Calculations on Rh(N) in ZrN (Fm3̄m) with DFT-r2SCAN (remark: not checked against measurements) yield a dissolution energy of Rh with bulk Rh and N₂ as reference states of 5.80 eV.
Calculations on the recoil ejection of O from the surface of (101̄0) surface of ruthenium, initially bare, with 8.7 oxygen atoms added per square nanometer (0.92 nm² slab at 0 K, outermost O launched along the outward normal, 3 bonds to substrate Ru) with DFT-r2SCAN yield a pre-kick mean O-Ru bond length to the surface of 2.03 Å, a pre-kick Bader charge of the kicked O of -0.78 e and a mean Bader charge on the bonded Ru neighbors before the kick of 0.44 e.
Calculations on ferromagnetic Co(0001) with one Co atom at a depth of 4.0 Å replaced by Ta with rev-vdW-DF2 yield a perpendicular height of tantalum measured from the outermost atoms of the clean surface of -3.94 Å, a Ta displacement from the ideal lattice site of 0.03 Å, a nearest Ta–Co separation of 2.52 Å, a Bader charge of the tantalum atom of 1.07 e, a Δm_tot of the slab of -5.1 Bohr magnetons and a largest host-lattice atomic displacement u_max of 0.11 Å.
With RPBE ΔSCF on r²SCAN+rVV10 geometries, we obtain for a surface Mo atom (bonded to 10 Mo, and to Cl and Ge of the adsorbate; 0.1 Å above the adsorbate-free surface's top heavy atom; one of 3 alike) beside reacted GeCl4 (split into Ge (on Mo) and 4 × Cl (on Mo)) on bare (110)-oriented molybdenum surface (surface concentration Γ = 0.89 nm⁻²) (remark: its lab check passed, but had no case like this; other products may be lower) a Mo 3d5/2 core-level binding energy (CLBE, Fermi-level reference, aligned to one measured peak) of 227.83 eV and a XPS chemical shift of Mo 3d5/2 from the substrate component of -0.07 eV.
With CCSD(T)//ωB97X-D3(BJ), we obtain for the gas-phase ligand exchange SiHCl3 + In(CH3)3 → SiHCl2CH3 + In(CH3)2Cl (remark: not checked against measurements; its basis overbinds saddles with such heavy atoms, so the barrier is probably too low) a Δ‡H at 298 K (singlet PES, referenced to separated reactants) of 73.2 kJ mol⁻¹.
With PBEsol on HSE06 geometries, we obtain for the Ga(Si)-S(Si) associate in diamond cubic Si (Fd3̄m) (charge 0, spin 1/2, about C3v symmetry, nucleus: Si with 4 Si at 2.36 Å, 4.5 Å from the atom with the most spin, mean of 3 alike) (remark: probably depends on the cell's size) a Voronoi spin population of the atom of 0.002 electrons.
Calculations on CH₃CC* → CH₂CC* + H* on Si/Ti-terminated Ti₅Si₃(0001) with optB88-vdW//rev-vdW-DF2 (remark: the same calculation in rev-vdW-DF2 missed its lab check; the program warned about an electronic state) yield a transition-state energy relative to the adsorbed reactant of 1.48 eV.
With HSE06 on r²SCAN geometries, we obtain for a Ga atom (bonded to 4 O; 3.00 Å from the defect) at interstitial H (charge -1; as H on metal; nearest metals Ga at 1.6 Å, Ga at 2.3 Å, Ga at 2.4 Å, Ga at 2.8 Å and Ga at 3.0 Å) in a-In-Ga-O (cation ratio In:Ga = 1:5) (remark: such values missed their lab check; a learned potential made the glass; usually not the lowest form at this charge) a nuclear quadrupole coupling constant C_Q of ⁷¹Ga of -21.3 MHz.
With DD-r²SCAN, we obtain for the Ge(Al)-Hf(Al) associate in alpha-Al₂O₃ (global-minimum configuration found for each charge state) (remark: the supercell may bias an open shell's anisotropy; not checked against measurements) a dE_f/dε_∥ ((001) biaxial strain, tension positive, charge state -1, EF = E_VBM) of -913 meV/% and a rate of change of formation energy with axial tensile strain, stress applied along [100] only, charge -1, electron chemical potential at the valence band maximum of -322 meV/%.
With HSE06 on r²SCAN geometries, we obtain for the recoil ejection of HfBr from the surface of hydroxylated monoclinic HfO2(001), with 7.6 bridging OH per nm², then modified (OH replaced by Br: 0.9 per nm²) (HfBr recoiling as a unit along the outward normal, bound to the surface by 6 Hf–O bonds, its Hf initially 2.44 Å below the uppermost atom, 1.06 nm² supercell at 0 K) (remark: not checked against measurements) a neutral HfBr removal energy at frozen geometry of 22.15 eV.
With HSE06 on r²SCAN+rVV10 geometries, we obtain for Ag-doped, O-deficient tetragonal Hf₀.₅Zr₀.₅O₂ (P42/nmc) with Ag on 6.25% of cation sites and compensating vacancies on 4.69% of O sites (zero external stress, random alloy modelled by one Hf₁₅Zr₁₅Ag₂O₆₁ SQS) (remark: not checked against measurements; the tetragonal cell is distorted, and is tetragonal only on average) a calculated energy gap (counting any defect levels) of 4.66 eV.
Calculations on an O atom (bonded to 3 In and 1 Zn; to 3 In without the defect; 2.57 Å from the defect) at an O vacancy with one H 2.6 Å away (charge -1; as H on metal; the missing O was bonded to 1 In, 1 Ga and 2 Zn; the metals nearest to the vacant site are Ga at 1.6 Å, In at 1.7 Å, Zn at 2.2 Å, Zn at 2.3 Å and Zn at 3.6 Å) in amorphous 2:1:1 indium-gallium-zinc oxide with LAK on r²SCAN geometries (remark: such values missed their lab check; a learned potential made the glass; metals trap two of the electrons, and in HSE06 such forms are almost never as stable as charge +1) yield an oxygen-17 quadrupolar coupling C_Q of 3.80 MHz.
With r²SCAN+rVV10//rev-vdW-DF2, we obtain for an adlayer of EtCp on Al-terminated NiAl(100) (surface cell area 1.49 nm²) (remark: not checked against measurements) an E_f per adsorbate at 0.7 nm⁻² (average, referenced to CH₄(g) and H₂(g)) of 5.40 eV, an E_f per adsorbate at 1.3 nm⁻² (average, referenced to CH₄(g) and H₂(g)) of 5.43 eV, an E_f per adsorbate at 2.0 nm⁻² (average, referenced to CH₄(g) and H₂(g)) of 5.48 eV, an E_f per adsorbate at 2.7 nm⁻² (average, referenced to CH₄(g) and H₂(g)) of 5.61 eV, an E_f per adsorbate at 3.3 nm⁻² (average, referenced to CH₄(g) and H₂(g)) of 6.20 eV and an E_f per adsorbate at 4.0 nm⁻² (average, referenced to CH₄(g) and H₂(g)) of 6.59 eV.
With DFT-r2SCAN, we obtain for an extra Ar atom in amorphous WSi2 (in one cell, at the most stable site, with nearby atoms Si 2.72, Si 2.78, Si 2.86, Si 2.92, Si 3.05, Si 3.13, Si 3.37, W 3.37, Si 3.40, Si 3.42, Si 3.43, W 3.44, W 3.63, W 3.70, W 3.72, W 3.73, W 4.07, W 4.19 Å away) (remark: a most stable site has a host atom moved to another place, and a lower one may have been missed; a learned potential made the glass) a Bader effective charge of Ar of -0.13 e, an approximate partial volume of Ar of 11.6 Å^3 and a maximum host-atom displacement d_max (found for silicon) of 2.58 Å.
Calculations on the surface reaction SiH₂Cl₂* → SiHCl₂* + H* over MnP-structured RhSi(011), Si-terminated, axes b < a < c, with a preadsorbed F density of 10.1 per nm² (surface cell area 1.58 nm²) with RPBE//rev-vdW-DF2 (remark: the surface itself rearranges; the layer rearranges into a lower form than its reference; the layer has a lower arrangement that the search missed; counts from the reactant's rearranged layer; may include a further rebuilding of the surface; the reactant is unbound in this method, so this means little) yield a transition-state energy relative to the adsorbed reactant of 0.52 eV.
With DFT-r2SCAN, we obtain for an O atom (bonded to 1 In, 1 Ga and 2 Zn; to 1 In, 1 Ga and 1 Zn without the defect; 3.52 Å from the defect) at an O vacancy (charge 0; the missing O was bonded to 4 In; nearest metals In at 2.0 Å, In at 2.1 Å, In at 2.2 Å, In at 2.6 Å and Ga at 3.5 Å) in amorphous 3:1:2 indium-gallium-zinc oxide (remark: not checked against measurements; a learned potential made the glass; includes a lasting rearrangement of the glass; with the core hole its sign may differ) an initial-state O 1s core-level binding energy shift relative to the O average in the defect-free film of 0.12 eV and an initial-state O 1s core-level binding energy shift relative to the same atom in the defect-free structure of 0.41 eV.